Computed values

Compound & Space group & Case & Method & Remark & Result \\
\hline
gas-phase reaction TiMe2 → TiMe + Me & - & - & ωB97M(2)//PBE0-D3(BJ) & - & bond dissociation enthalpy at 298 K 264.2 kJ/mol \\
Ir(111) with a quarter monolayer of O adsorbed at fcc hollows in a (2×2) pattern & - & O atom (bonded to C) of intact adsorbed COS, θ = 0.98 nm⁻² & r2SCAN ΔSCF on r2SCAN+rVV10 geometries & not checked against measurements; at best metastable, as a reacted form is lower & core-level O 1s binding-energy shift (relative to O bonded to C in gaseous COS, after adding the adsorbate-free surface's work function) -4.55 eV; initial-state part of the O 1s shift (relative to O bonded to C in gaseous COS, after adding the adsorbate-free surface's work function) -0.98 eV; final-state (screening) part of the O 1s shift (relative to O bonded to C in gaseous COS, after adding the adsorbate-free surface's work function) -3.57 eV \\
gas-phase CH$_{2}$Cl$_{2}$ fragmenting into CHCl$_{2}$ and atomic hydrogen & - & - & ωB97M-V//ωB97X-D3(BJ) & not checked against measurements & bond dissociation energy at 0 K 4.05 eV \\
W(110) (clean surface) & - & bis(diethylamino)silane adsorbed on a full inhibitor layer of aniline (bound by aniline → C6H6N* + ½ H2; 2.0 per nm²), less one molecule per cell,, A = 1.48 nm² per cell & optB88-vdW//r2SCAN+rVV10 & not checked against measurements & molecular adsorption energy (negative if bound) -3.61 eV \\
dissociative attachment of a free electron to GaClI$_{2}$ (gas phase, products GaClI⁻ and I) & - & - & PBE0-D3(BJ)//ωB97X-D3(BJ) & not checked against measurements & thermochemical threshold energy at 0 K -0.21 eV \\
gas-phase dissociation Ti(NMe2)2(OH)2⁻ → Ti(NMe2)2(OH)⁻ + OH & - & - & ωB97M-V//ωB97X-D3(BJ) & not checked against measurements; a ground state's spin is unsure; spin-contaminated & dissociation energy at 0 K 5.14 eV \\
polar o-phase (Pca21) HfO$_{2}$ (101) film with 8 layers of metal ions and vacuum on both sides & - & 2 adsorbed H$_{2}$O per face in a 36 Å² cell, negative face given 1 H⁺ taken from the positive face, polar direction c & r2SCAN+rVV10 & not checked against measurements & effective coordination number in cation layer 7 (counted from the polarization's positive face) 6.9; effective coordination number in cation layer 8 (counted from the polarization's positive face) 6.3 \\
amorphous Ga-Zn-O with Ga:Zn = 5:1 & - & Ga atom (with a share of the trapped electrons; neighbours O at 1.91, 1.96 and 1.99 Å; nearest metal Ga at 2.80 Å; 1.75 Å from the defect) at an O vacancy (charge 0; the missing O was bonded to 2 Ga and 2 Zn; nearest metals Ga at 1.5 Å, Ga at 1.7 Å, Zn at 2.5 Å, Zn at 2.6 Å and Ga at 3.3 Å) & DFT (r2SCAN) & such values missed their lab check; a learned potential made the glass & quadrupole coupling C_Q of ⁷¹Ga -24.7 MHz; field-gradient asymmetry η 0.60 \\
Cu(111) (clean surface) & - & reaction NMe3 → C3H8N* + H* (by C-H scission; NMe3 = trimethylamine), lateral cell area 0.88 nm², under 10 Pa of gas & transition-state theory on rev-vdW-DF2//r2SCAN+rVV10 & this method missed its lab check on sticking probabilities & Arrhenius activation energy of the reaction from the adsorbed state (250 °C) 0.96 eV; log10 of the rate constant of the reaction from the adsorbed state in s⁻¹ (250 °C) 4.4; log10 of the reverse rate constant in s⁻¹ (250 °C) 11.2; log10 of the reaction probability per collision (250 °C) -5.6 \\
the gas-phase dissociative ionization e⁻ + CoHF → CoH + F⁺ + 2 e⁻ & - & - & B2GP-PLYP-D3(BJ)//ωB97X-D3(BJ) & not checked against measurements; spin-contaminated; an electronic state is unsure & thermochemical threshold energy at 0 K 22.87 eV \\
non-crystalline In–Ga–Zn oxide with [In]:[Ga]:[Zn] = 5:1:6 & - & O atom (of a hydroxyl; neighbours Zn at 2.07 Å (which has 4 O), Zn at 2.11 Å (4 O), In at 2.23 Å (5 O); H at 0.992 Å; 0.99 Å from the defect) at interstitial H (charge -1; as a hydroxyl; nearest metals Zn at 2.1 Å, In at 2.4 Å, Zn at 2.5 Å, Zn at 2.6 Å and Zn at 2.9 Å) & DFT (r2SCAN) & not checked against measurements; a learned potential made the glass; the structure isn't a minimum in HSE06; it may ionize in a larger cell; metals trap two of the electrons, and in HSE06 such forms are almost never as stable as charge +1; includes a lasting rearrangement of the glass; without the cell's charged background, about 0.2 eV higher per unit of positive charge; with the core hole its sign may differ & initial-state O 1s binding-energy shift (relative to its element's mean in the defect-free film) 1.25 eV; initial-state O 1s binding-energy shift (relative to the same atom without the defect) 1.41 eV \\
InPdY & #189 & r2SCAN-optimized geometry & LAK + Boltzmann transport with a constant mean free path & the same calculation in r2SCAN missed its lab check; may not be converged; so anisotropic that a polycrystal's value can lie far from the mean & apparent carrier density from the size of the mean Hall coefficient at 295 K 2.24 ×10²² cm⁻³; Hall mobility at 295 K per nm of mean free path 1.66 cm²/(V s) \\